r²SCAN predicts that a Zn atom (bonded to 5 O; 3.97 Å from the defect) at an O vacancy holding two H (charge +2; as one H on metal and a hydroxyl; the missing O was bonded to 1 Ga and 3 Zn; nearest metals Ga at 1.7 Å, Zn at 2.1 Å, Zn at 2.3 Å, Zn at 2.9 Å and Ga at 3.4 Å) in amorphous GaZnO_x (Ga/Zn = 1/2) (remark: not checked against measurements; a learned potential made the glass; without the cell's charged background, about 0.2 eV higher per unit of positive charge; with the core hole its sign may differ) has a Zn 1s binding energy shift in the initial-state approximation, relative to the Zn mean in the pristine film of 0.23 eV and a Zn 1s binding energy shift without final-state effects, relative to the same atom in the absence of the defect of 0.03 eV. rev-vdW-DF2 predicts that the band of the symmetric Si-C stretch of CH3 bonded to Si (one mode per cell) at the reacting site before the step O-SiMe3* + TiCl4 → O-TiCl3* + SiMe3Cl (earlier: SiMe3(NMe2) binds at O-H and loses NMe2 as HNMe2) on hydroxylated α-Al2O3(0001), with 15.3 bridging OH per nm² (1.4 nm² cell) (remark: such values missed their lab check in r2SCAN+rVV10) has a harmonic wavenumber of 618 1/cm. HSE06-D3//r2SCAN+rVV10 gives a ZnEt2 adsorbate on clean GaSb(110) (non-dissociative adsorption, θ = 0.63 nm⁻²) (remark: the same calculation in r2SCAN+rVV10 missed its lab check; at best metastable, as a reacted form is lower in r2SCAN+rVV10) a ΔE_ads (negative means binding) of -1.14 eV. optB88-vdW//rev-vdW-DF2 predicts that Al(CH₃)₃ on the Al-precovered (15.8 atoms nm⁻²), Al/Rh-terminated RhAl(110) surface (in-plane cell area 1.01 nm²) (remark: the same calculation in rev-vdW-DF2 missed its lab check on clean surfaces) has a binding energy to the surface (negative if bound) of -1.18 eV and a change in E_ads with respect to the pristine surface (positive = less strongly bound) of 0.24 eV. PBEsol ΔSCF on r2SCAN+rVV10 geometries gives a C atom (in a molecule with no bond to the surface; bonded to 3 H and C; one of 4 alike) of intact adsorbed Si(OEt)4 on (101) face of alpha-cristobalite SiO₂ with 2.4 O-bound trimethylsilyl groups and 2.4 OH groups per square nanometre (coverage 0.61 × 10¹⁴ cm⁻²) (remark: its lab check passed, but had no case like this; one of several forms of this termination) a binding energy Eb of the carbon 1s level with respect to the vacuum level of the surface without adsorbates (calibrated to one measured line) of 289.66 eV. HSE06-D3//r2SCAN+rVV10 gives Zr(NEtMe)4 adsorbed on fluorinated bixbyite Y2O3(111), with 3.1 bridging F per nm² (non-dissociative adsorption, θ = 0.52 nm⁻²) (remark: not checked against measurements) a ΔE_ads (negative means binding) of -2.70 eV. rev-vdW-DF2 predicts that the reaction Ru(chd)(CO)3* → Ru(chd)(CO)2* + CO* on Ru(10-15) precovered with 1.2 chd per nm² (1.69 nm² cell, chd: 1,3-cyclohexadiene) has a Ru-C bond length in the transition state (breaking bond) of 2.48 Å, a ν_imag of the transition state (magnitude, slab frozen) of 171 1/cm, a q_ads(TS), net Bader charge of -1.73 e and a ZPE correction to the forward barrier of 0.03 eV. PBEsol gives random substitution of rhodium by hafnium in Rh (space group Fm-3m) (N_defects/N_sites = 12.0/100) a smallest nearest-neighbour separation between hafnium atoms of 2.83 Å, a minimum interatomic distance r_min for Hf-Rh pairs of 2.54 Å and a smallest nearest-neighbour separation between rhodium atoms of 2.59 Å.